Calculated properties

PET-OMAD-S (machine-learned potential) predicts that AlGaP2 in P-4m2 (1 + 1 superlattice) has a volume of 20.3 Å³ per atom.